{"compound": "cubic scandium(III) oxide", "system": "C_i migration, path: the lowest for long-range travel, charge +4", "method": "DFT (PBEsol)", "remark": "not checked against measurements", "migration energy ΔE_m [eV]": 1.72}
{"compound": "diffusion of the Co vacancy along the Σ3 (112)[1-10] symmetric tilt grain boundary in fluorite CoSi2", "method": "r2SCAN meta-GGA", "remark": "not checked against measurements", "[1-10] migration barrier [eV]": 1.68, "[11-1] migration barrier [eV]": 3.62, "lowest-direction migration energy relative to bulk [eV]": -0.94, "migration barrier in the easiest direction minus the bulk's, plus the segregation energy [eV]": -1.77}
{"compound": "copper dialuminide", "space_group": "I4/mcm, tetragonal", "system": "vacancy-assisted Hf migration, replacing aluminum, with an aluminum-site vacancy as its partner", "method": "PBEsol on r²SCAN geometries", "remark": "not checked against measurements; activation energies built on it missed their lab check", "migration barrier within the (110) plane [eV]": 1.69, "upper bound on the barrier to 3D long-range migration, E_m [eV]": 2.93, "peak energy of the highest impurity–vacancy exchange step, measured from the most strongly bound impurity–vacancy pair [eV]": 1.63}
{"compound": "diffusion of the Sc self-interstitial along the Σ5 (210)[001] symmetric tilt grain boundary in L12 Al3Sc", "method": "RPBE", "remark": "not checked against measurements; the defect's lowest form includes an antisite, and might come apart; a path might leave an antisite behind", "[001] migration barrier [eV]": 1.69}
{"compound": "iridium dioxide", "space_group": "P4_2/mnm, tetragonal", "system": "W_i migration", "method": "RPBE on r²SCAN geometries", "remark": "not checked against measurements", "migration barrier E_m (∥ [001]) [eV]": 0.85, "E_m (3D) [eV]": 1.14, "E_sol of W at the highest saddle point (μ_W = E_bulk) [eV]": 3.45, "energy of the true interstitial relative to the lowest-energy configuration, in which it occupies a host site [eV]": 0.30, "direct interstitial hopping barrier (no intermediate substitutional configuration) [eV]": 0.54}
{"compound": "HfZrO4", "space_group": "Pc", "system": "Mn migration by the interstitial mechanism, an ordered alloy, path: the lowest for long-range travel along one line, charge +3", "method": "DFT (PBEsol)", "remark": "not checked against measurements", "migration energy ΔE_m [eV]": 2.39}
{"compound": "aluminum", "system": "diffusion of the Zr_Al-V_Al complex, path: the lowest for long-range travel", "method": "r2SCAN meta-GGA", "migration energy ΔE_m [eV]": 1.34}
{"compound": "the Al adatom on Zr-terminated P6/mmm Zr4Al3(10-10)", "system": "ideal cut, lowest-energy termination", "method": "DFT (PBEsol)", "remark": "the same calculation in r2SCAN missed its lab check on pure metals' adatoms", "energy barrier to migration parallel to [001] [eV]": 0.94, "diffusion activation energy Q = E_f + E_m along [001], stoichiometric crystal at 300 °C [eV]": 1.64, "migration energy barrier transverse to [001] [eV]": 1.17, "E_f + E_m, diffusion ⊥ [001], stoichiometric, 300 °C [eV]": 1.87}
{"compound": "copper vacancy on the (210) face of fcc copper", "system": "larger supercell (180 sites), unreconstructed surface", "method": "RPBE", "remark": "the same calculation in r2SCAN missed its lab check on pure metals' adatoms; this ideal face wouldn't be stable in equilibrium", "energy barrier to migration parallel to [001] [eV]": 0.53, "migration energy barrier transverse to [001] [eV]": 0.59}
{"compound": "zirconium mononitride", "space_group": "Fm-3m, cubic", "system": "Pt_i migration", "method": "PBEsol on r²SCAN geometries", "remark": "not checked against measurements", "E_m (3D) [eV]": 1.74, "E_sol of Pt at the highest saddle point (μ_Pt = E_bulk) [eV]": 10.27, "energy of the true interstitial relative to the lowest-energy configuration, in which it occupies a host site [eV]": 1.24, "direct interstitial hopping barrier (no intermediate substitutional configuration) [eV]": 0.50}
{"compound": "hcp cobalt", "system": "diffusion of the Ge_Co-V_Co complex, path: the lowest for long-range travel", "method": "DFT (PBEsol)", "migration energy ΔE_m [eV]": 1.13}
{"compound": "hafnium dioxide", "space_group": "Pca2_1, orthorhombic", "system": "P_i migration, path: the lowest for long-range travel along one line, charge -1", "method": "DFT (PBEsol)", "remark": "not checked against measurements", "migration energy ΔE_m [eV]": 0.59}
{"compound": "nickel", "system": "O_i migration, path: the lowest for long-range travel", "method": "RPBE", "migration energy ΔE_m [eV]": 0.56}
{"compound": "Al adatom on the Al-terminated (101) surface of I4/mmm Al4Ca", "system": "most stable termination, unreconstructed", "method": "r2SCAN meta-GGA", "remark": "this method missed its lab check on pure metals' adatoms; this ideal face wouldn't be stable in equilibrium", "energy barrier to migration parallel to [010] [eV]": 0.63, "migration energy in the [010] direction referenced to the lowest metastable state on the path [eV]": 0.58, "migration energy barrier transverse to [010] [eV]": 1.00}
{"compound": "NiSi", "space_group": "Pnma", "system": "Na migration by the vacancy mechanism, on Si's site, paired with a vacancy of Si, axes b < a < c", "method": "optB86b-vdW on r²SCAN geometries", "remark": "not checked against measurements; activation energies built on it missed their lab check", "migration barrier E_m (∥ [010]) [eV]": 1.47, "upper bound on the barrier to 3D long-range migration, E_m [eV]": 1.72, "peak energy of the highest impurity–vacancy exchange step, measured from the most strongly bound impurity–vacancy pair [eV]": 0.26}
{"compound": "Al-site vacancy at the Al/Ru-terminated surface of the Os2Al3-type Ru2Al3(103) slab", "system": "most stable termination, unreconstructed", "method": "DFT (PBEsol)", "remark": "the same calculation in r2SCAN missed its lab check on pure metals' adatoms; uses lower magnetic states in which it wasn't relaxed", "energy barrier to migration parallel to [010] [eV]": 0.76, "diffusion activation energy Q = E_f + E_m along [010], stoichiometric crystal at 300 °C [eV]": 1.65}
{"compound": "alpha-quartz germanium oxide", "space_group": "P3_121, trigonal", "system": "diffusion of the Cl_O-V_O complex, path: the lowest for long-range travel along one line, charge +1", "method": "HSE06 hybrid DFT", "remark": "not checked against measurements", "migration energy ΔE_m [eV]": 3.85}
{"compound": "Mo5Si3", "space_group": "I4/mcm", "system": "interstitial Si", "method": "RPBE", "remark": "the same calculation in r2SCAN missed its lab check on diffusion in compounds", "in-plane migration energy E_m (⊥ c) [eV]": 1.18, "basal-plane diffusion activation energy Q, E_f + E_m, stoichiometric composition at 300 °C [eV]": 5.86, "c-axis migration barrier [eV]": 0.17, "Q∥c (formation plus migration), stoichiometric crystal at 300 °C [eV]": 4.86}
{"compound": "Nb2N", "space_group": "P-31m", "system": "Al migration by the vacancy mechanism, on Nb's site, paired with a vacancy of Nb", "method": "PBEsol on r²SCAN geometries", "remark": "not checked against measurements; activation energies built on it missed their lab check", "migration barrier within the (001) plane [eV]": 3.07, "upper bound on the barrier to 3D long-range migration, E_m [eV]": 3.44, "peak energy of the highest impurity–vacancy exchange step, measured from the most strongly bound impurity–vacancy pair [eV]": 1.34}
{"compound": "RhSi", "space_group": "P213", "system": "interstitial Si", "method": "RPBE", "remark": "the same calculation in r2SCAN missed its lab check on diffusion in compounds; its lowest form is Si on Rh's site plus Rh interstitial", "migration energy ΔE_m [eV]": 0.61, "activation energy for diffusion (formation + migration), stoichiometric crystal at 300 °C [eV]": 5.12, "migration barrier relative to the lowest metastable state along the path [eV]": 0.06}
{"compound": "tungsten", "space_group": "Im-3m, cubic", "system": "vacancy-assisted Mo migration, replacing tungsten, with a tungsten-site vacancy as its partner", "method": "r2SCAN meta-GGA", "remark": "not checked against measurements", "E_m (3D) [eV]": 1.87, "peak energy of the highest impurity–vacancy exchange step, measured from the most strongly bound impurity–vacancy pair [eV]": 1.65, "solute–vacancy binding energy (positive = attractive) [eV]": 0.02}
{"compound": "TiAl3", "space_group": "I4/mmm", "system": "Pd migration by the vacancy mechanism, on Al's site, paired with a vacancy of Al", "method": "r2SCAN meta-GGA", "remark": "not checked against measurements; activation energies built on it missed their lab check", "migration barrier within the (001) plane [eV]": 1.46, "upper bound on the barrier to 3D long-range migration, E_m [eV]": 1.65, "peak energy of the highest impurity–vacancy exchange step, measured from the most strongly bound impurity–vacancy pair [eV]": 1.46}
{"compound": "Al vacancy on the Al-terminated (001) surface of P21/m AuAl", "system": "cut: ideal, termination: lowest energy, cell angle β: 92°", "method": "DFT (PBEsol)", "remark": "the same calculation in r2SCAN missed its lab check on pure metals' adatoms; its lowest form is 2 × Al vacancy plus Al on Au's site plus Au on Al's site plus Al adatom; a lower form of the defect may exist; may depend on the cell's size; this ideal face wouldn't be stable in equilibrium", "energy barrier to migration parallel to [010] [eV]": 0.47, "migration energy in the [010] direction referenced to the lowest metastable state on the path [eV]": 0.27}
{"compound": "Al vacancy on the Al-terminated (201) surface of C2/m Al8Mo3", "system": "most favorable surface distortion found within the unreconstructed surface's cell, bulk β = 101°", "method": "RPBE", "remark": "the same calculation in r2SCAN missed its lab check on pure metals' adatoms; its lowest form is 3 × Al vacancy plus 2 × Al adatom; a lower form of the defect may exist; may depend on the cell's size; this form of the face wouldn't be stable in equilibrium", "migration energy barrier transverse to [0-10] [eV]": 1.37, "E_TS − E(unreconstructed defect) for migration across [0-10] [eV]": 1.08}
{"compound": "diamond (carbon)", "system": "Ag_i migration, path: the lowest for long-range travel, charge +1", "method": "r2SCAN meta-GGA", "migration energy ΔE_m [eV]": 4.25}
{"compound": "IGZO", "space_group": "P2/m, monoclinic", "system": "Fe_i migration, with its cations ordered, path: the lowest for long-range travel along one line, charge +2", "method": "r2SCAN meta-GGA", "remark": "not checked against measurements", "migration energy ΔE_m [eV]": 0.65}
{"compound": "zinc(II) oxide", "system": "diffusion of the Mg_Zn-V_Zn complex, path: the lowest for long-range travel within one plane, charge -2", "method": "HSE06 hybrid DFT", "remark": "not checked against measurements", "migration energy ΔE_m [eV]": 1.07}
{"compound": "LuSi", "space_group": "Cmcm", "system": "Si on Lu's site paired with one Lu vacancy", "method": "RPBE", "remark": "the same calculation in r2SCAN missed its lab check on diffusion in compounds; its lowest form is 2 × Lu vacancy plus Si interstitial; a lower path may exist", "E_m (∥ a) [eV]": 1.50, "diffusion activation energy Q along the a axis, defect formation plus migration, stoichiometric composition at 300 °C [eV]": 5.67, "migration barrier along the a axis relative to the lowest metastable state on the path [eV]": 1.44, "energy of the saddle point for a-axis diffusion above the unreconstructed defect configuration [eV]": 1.50, "E_m along b [eV]": 1.81, "E_f + E_m for diffusion along [010], stoichiometric crystal at 300 °C [eV]": 5.97}
{"compound": "TiAlN2", "space_group": "I41/amd", "system": "Mn migration by the vacancy mechanism, an ordered alloy, on N's site, paired with a vacancy of N", "method": "r2SCAN meta-GGA", "remark": "not checked against measurements; a lower path may be missing; activation energies built on it missed their lab check", "E_m (3D) [eV]": 3.35, "peak energy of the highest impurity–vacancy exchange step, measured from the most strongly bound impurity–vacancy pair [eV]": 3.35}
{"compound": "diffusion of the Si self-interstitial in bulk tetragonal WSi2", "method": "RPBE", "remark": "the same calculation in r2SCAN missed its lab check", "activation barrier for migration [eV]": 0.40}
{"compound": "diffusion of the interstitial N along the Σ3 (111)[1-10] symmetric tilt grain boundary in CsCl-type RuAl", "method": "r2SCAN meta-GGA", "remark": "not checked against measurements", "[1-10] migration barrier [eV]": 1.18, "[11-2] migration barrier [eV]": 1.18, "lowest-direction migration energy relative to bulk [eV]": -0.79, "migration barrier in the easiest direction minus the bulk's, plus the segregation energy [eV]": -0.54}
{"compound": "HfC", "space_group": "Fm-3m", "system": "Cu migration by the interstitial mechanism", "method": "HSE06 on r²SCAN geometries", "remark": "not checked against measurements; a hybrid on so coarse a k-mesh is unreliable in a metal", "E_m (3D) [eV]": 1.57}